DFT results

formula, symmetry, system, theory, remark, result
rhombohedral Ge2Si7C, R3m, -, hybrid DFT (HSE06), -, calculated E_gap 0.00 eV
triclinic NiO2F2, P-1, +2.4% uniaxial strain along [010], r2SCAN+rVV10, -, strain energy 1.633 meV per atom; uniaxial tensile stress (negative in compression) 2.014 GPa
Pb2Sn3HgS6, Cm, -, vdW-DF-cx, doubtful: it includes the strain energy of another functional's geometry, heat of formation -0.59 eV/atom
monoclinic HgZn2CdSSe3, Cm, -, DFT (r2SCAN), -, calculated Eg (direct) 0.786 eV
orthorhombic RuRh5, Cmmm, -, OFR2, -, density of electronic states g(E) within roughly 0.2 eV on either side of the Fermi level 1.130 states/eV per atom
ZrWGe, P-62m, -, PET-OMAD-S (machine-learned potential), -, mean atomic volume 17.0 Å^3/atom
orthorhombic HfTa2NbC4, Pmmm, -, SG4, -, heat of formation -0.78 eV/atom
orthorhombic indium niobate (InNbO4), Cmcm, -, r2SCAN+D3(BJ), -, "wavenumber of the lowest-lying optical phonon at the Brillouin zone centre (negative if imaginary) 112.2 cm-1; relative permittivity εr (electronic contribution, averaged over directions) 3.653; long-wavelength index of refraction (isotropic average) 1.911"
tetragonal Ba2HfS2Se2, I4/mmm, +2.4% biaxial strain in the (001) plane, rVV10+SOC, -, wavenumber of the lowest-lying optical phonon at the Brillouin zone centre (negative if imaginary) 46.54 cm-1
Fr2NaH3, I4/mmm, -, LDA+SOC, -, compression modulus 14 GPa
tetragonal VNO, I41md, -, r2SCAN+rVV10, -, reciprocal of the direction-averaged inverse hole effective mass 0.412 m0
Hg3BeSe2Te2, R3m, -, DFT (r2SCAN), -, density of electronic states g(E) within roughly 0.2 eV on either side of the Fermi level 0.036 states/eV per atom